First-principles data

According to HSE06 on r²SCAN geometries, a Ga atom (bonded to 4 O; 3.94 Å from the defect) at interstitial H (charge +1; as a hydroxyl; nearest metals Ga at 2.4 Å, In at 2.7 Å, Ga at 3.0 Å, Zn at 3.1 Å and Ga at 3.4 Å) in In-Ga-Zn oxide (amorphous, 1:4:1 metal atomic ratio) (remark: such values missed their lab check; a learned potential made the glass) has a ⁷¹Ga quadrupole coupling C_Q (eQV_zz/h) of 17.8 MHz.
According to PBEsol on HSE06 geometries, a carbon dopant on an oxygen site adjacent to a magnesium dopant on a hafnium site in polar orthorhombic HfO$_{2}$ (Pca2$_{1}$) (q = +1, S = 1/2, 3-fold coordinated O site with a mean Hf–O distance of 2.10 Å, approximate C1 symmetry) (remark: the electron may be partly the host's own) has a total carbon spin population of 0.51 electrons, a total hafnium spin population of 0.15 electrons, a total magnesium spin population of 0.02 electrons and a total oxygen spin population of 0.32 electrons.
According to r2SCAN, an N vacancy with added O near the SiO$_{2}$/Si$_{3}$N$_{4}$ interface (0.7 Å from interface 1 on the amorphous Si$_{3}$N$_{4}$ side) (remark: one site in one model; not checked against measurements) has a binding energy of O relative to a free O atom (positive if bound), charge state 0 before and after binding of 8.13 eV, a binding energy of O relative to a free O atom (positive if bound), charge state -1 before and after binding of 7.77 eV and a binding energy E$_{b}$ referenced to an isolated O atom, positive for a bound state, for the Fermi level at the conduction band minimum of amorphous Si$_{3}$N$_{4}$ of 7.77 eV.
At the HSE06 ΔSCF level, a Si atom (bonded to 1 H at 1.48 Å, 1 N at 1.71 Å and 2 Si at 2.32 to 2.33 Å; bonded to the added H; 1.3 Å into the Si from the interface) at interstitial H (charge +1; 0.1 Å into the Si from the interface) in a stack of Si(001) with an overlayer of Si$_{4}$O$_{5}$N$_{2}$ (remark: atoms' shifts narrowly missed their lab check; one small model of the interface; includes a wider rearrangement of the stack; atoms move off their sites; the frozen core made Si's shifts 12% too large in test molecules) shows a ΔE$_{B}$(Si 2p) referenced to the mean E$_{B}$ inside the Si without the defect of 0.79 eV.
According to TASK, a Ga vacancy near the interface of HfO2 on GaN(0001) (1.6 Å into the GaN from interface 2, the N face, (000-1), of GaN against HfO2, at a site bonded to 4 N) (remark: one site in one model; the defect moves or rebonds away from this site; includes a wider rearrangement of the stack; not converged with the cell's size; the same calculation in HSE06 missed its lab check) has an effective correlation energy U_eff at charge state +3 of 0.50 eV.
According to transition-state theory on RPBE with r²SCAN+rVV10's prefactor, a single Ge adatom on Cu(111) (remark: the same calculation in r2SCAN+rVV10 missed its lab check on barriers; only a scale, as the barrier is under 3 kT) has a hopping rate per path in the easiest direction at 25 °C of 1.7e+11 s⁻¹, a hopping rate per path in the easiest direction at 100 °C of 2.8e+11 s⁻¹, a hopping rate per path in the easiest direction at 250 °C of 4.8e+11 s⁻¹ and a hopping rate per path in the easiest direction at 400 °C of 6.5e+11 s⁻¹.
At the PBEsol ΔSCF on r²SCAN+rVV10 geometries level, a C atom (bonded to H, 2 C and Y; one of 12 alike) of intact adsorbed Y(MeCp)3 on hydroxylated α-cristobalite SiO$_{2}$(101) (single silanols, 4.9 OH/nm²) (surface coverage 0.61 nm⁻²) (remark: not checked against measurements) shows a core-level C 1s binding-energy shift (relative to C bonded to H, 2 C and Y in gaseous Y(MeCp)3, a mean over 12 such atoms) of -0.45 eV.
According to r²SCAN+rVV10//rev-vdW-DF2, the reaction Ru(acac)2(CO)* → Ru(acac)2* + CO* on Al/Ru-terminated RuAl(110) (acac: acetylacetonate) (remark: the same calculation in rev-vdW-DF2 missed its lab check; the barrier may be too low, as DFT didn't follow the whole path; the slab's lower magnetic state isn't used) has a forward barrier E$_{a}$,fwd, referenced to the adsorbed reactant of 0.82 eV.